| crystal | space group | case | functional | calculated band-gap energy [eV] |
|---|---|---|---|---|
| In4GaAlN6 | Cm | -3.6% uniaxial strain along [100], other dimensions held | HSE06@PBE | 1.68 |